{"compound": "orthorhombic hafnium disilicide", "space_group": "No. 63", "system": "0.2 at.% excess Hf", "method": "r²SCAN + transition-state theory with r²SCAN vibrations", "remark": "this method missed its lab check on diffusion in compounds; a lower path may exist", "Arrhenius activation energy at 300 °C of the net-transport (not tracer) diffusivity of Si (along b) [eV]": 1.78, "log10 of the net-transport (not tracer) diffusivity of Si in cm²/s at 100 °C (along b)": -26.9, "log10 of the net-transport (not tracer) diffusivity of Si in cm²/s at 300 °C (along b)": -18.6, "log10 of the net-transport (not tracer) diffusivity of Si in cm²/s at 400 °C (along b)": -16.3, "prefactor of the net-transport (not tracer) diffusivity of Si (along b) [cm²/s]": 0.001, "activation volume of the net-transport (not tracer) diffusivity of Si (along b) [atomic volumes]": 0.27}